Simulation summary

Ta7Li6 (#166); DFT-r2SCAN; E_f: 0.47 eV atom⁻¹
Mo2RuNiSi2 (#216); MACE-MPA-0 (machine-learned potential); E_f: -0.08 eV atom⁻¹
Lu2Sc3Ga2N7 (#107); MACE-MPA-0 (machine-learned potential); E_f: -1.33 eV atom⁻¹
BaSeCl (#71); DFT-r2SCAN; E_f: -2.27 eV atom⁻¹